Calculated properties

bare anatase TiO2(101), surface Ti atom (bonded to 5 O and H; 0.9 Å below the adsorbate-free surface's top heavy atom) beside intact adsorbed trisilylamine, coverage 0.86 per nm² / r2SCAN+rVV10 (remark: at best metastable, as a reacted form is lower) / distance from Ti to its nearest bonded O neighbour: 1.79 angstrom / max. Ti-O bond distance: 2.03 angstrom / bond length d(Ti-H): 2.20 angstrom